DFT results

r2SCAN gives an O atom (bonded to 1 In, 2 Ga and 1 Zn; to 1 In, 1 Ga and 1 Zn without the defect; 2.29 Å from the defect) at interstitial H (charge -1; as a hydroxyl; nearest metals Ga at 2.4 Å, Zn at 2.5 Å, Ga at 2.7 Å, In at 2.9 Å and Zn at 3.0 Å) in amorphous InGaZnO4 of low density (5.53 g/cm³) (remark: such values missed their lab check; a learned potential made the glass; metals trap two of the electrons, and in HSE06 such forms are almost never as stable as charge +1; includes a lasting rearrangement of the glass) an electric quadrupole coupling constant C_Q of the O-17 nucleus of -4.26 MHz and an asymmetry parameter η of the electric field gradient tensor of 0.57.